Calculated properties

formula  system  method  remark  EB of occupied level 13 (numbered from the HOMO, degenerate levels grouped) [eV]  EB of occupied level 14 (numbered from the HOMO, degenerate levels grouped) [eV]  EB of occupied level 15 (numbered from the HOMO, degenerate levels grouped) [eV]
gaseous Fe(CO)3  name: tricarbonyliron  G0W0@ωB97X-D3(BJ)//ωB97X-D3(BJ)  not checked against measurements  19.1  19.2  34.8